Mg2TiO2(BO3) (space group Pbam), (100) surface, ending in half a plane of Mg over 2 O, O, 2 O, B, Ti, Ti, B, 2 O, O, 2 O, 4 Mg and 2 O; r2SCAN+U; surface energy: 2.01 J/m2
C6H4Cl2CuN2S (space group P21/m), (001) surface, ending in 2 H over half a plane of C and C2H2; r2SCAN+rVV10; surface energy: 0.15 J/m2
InGeSbO6 (space group P42nm), (100) surface, ending in 2 O over O; r²SCAN; surface energy: 1.14 J/m2
double perovskite La2MgIrO6 (11-3) surface, terminated by O over 3 O; r²SCAN; surface energy: 1.40 J/m2
PtSnSe (space group Pca21), (010) surface, ending in Se over Pt; r²SCAN; surface energy: 0.57 J/m2
tetragonal Ba3GeO5 (101) surface (space group P4/ncc, No. 130), terminated by a half layer of O over O, O, Ba2O, O, Ba2Ge2, O, Ba2O, O, O, 2 O and O; r²SCAN; surface energy: 0.72 J/m2
tetragonal BaGe2P2 (100) surface (space group P42mc, No. 105), terminated by a half layer of Ba over Ge; r²SCAN; surface energy: 0.69 J/m2
tetragonal ordered Mg0.4Cd0.2Zn0.4Te (001) surface (space group I-4m2, No. 119), terminated by a half layer of Cd over Te; r2SCAN+rVV10; surface energy: 0.53 J/m2
tetragonal Hf2Zn (101) surface (space group I4/mmm, No. 139), terminated by a half layer of Zn over Hf; r²SCAN; surface energy: 2.10 J/m2
β-WB (010) surface, terminated by B over W; r²SCAN; surface energy: 2.61 J/m2
orthorhombic ordered Ba0.5Ca0.5O (101) surface (space group Pnma, No. 62), terminated by Ba over O and Ba; r²SCAN; surface energy: 1.11 J/m2
9R-BaMnO3 (01-12) surface (space group R-3m, No. 166), terminated by a half layer of O over Ba; r2SCAN+U; surface energy: 1.08 J/m2
topaz-type Al2GeO4F2 (010) surface, terminated by F over AlO; r²SCAN; surface energy: 1.13 J/m2
monoclinic BaPdF5 (10-2) surface (space group C2/c, No. 15), terminated by 2 F over BaPdF; r²SCAN; surface energy: 0.46 J/m2
Ca3Ti2O7 (space group I4/mmm), (001) surface, ending in O over Ca; r²SCAN; surface energy: 1.05 J/m2
L12 HfAl3 (111) surface, terminated by HfAl3 over HfAl3; r²SCAN; surface energy: 1.08 J/m2
orthorhombic SrPtAuAl5 (100) surface (space group Imm2, No. 44), terminated by SrPtAuAl5 over SrPtAuAl5; r²SCAN; surface energy: 1.23 J/m2
orthorhombic Y2HfO5 (100) surface (space group Cmcm, No. 63), terminated by Y2HfO5 over Y2HfO5; r²SCAN; surface energy: 0.97 J/m2
orthorhombic CdP2 (110) surface, terminated by Cd over CdP2; r²SCAN; surface energy: 0.61 J/m2
tetragonal Ta5Nb4Fe (110) surface (space group P4/mmm, No. 123), terminated by Ta5Nb4Fe over Ta5Nb4Fe; r²SCAN; surface energy: 2.40 J/m2
orthorhombic YNiGe (101) surface (space group Pnma, No. 62), terminated by Y2NiGe over NiGe; r²SCAN; surface energy: 1.17 J/m2
tetragonal CrRhSnO6 (110) surface (space group P42nm, No. 102), terminated by 3 O over Cr2Rh2Sn2O6; r²SCAN; surface energy: 1.15 J/m2
orthorhombic PrCoGa (001) surface (space group Pnma, No. 62), terminated by Pr over Ga; r²SCAN; surface energy: 1.29 J/m2
tetragonal Mn5Si2 (110) surface (space group P41212, No. 92), terminated by Mn8Si2 over Mn; r²SCAN; surface energy: 1.62 J/m2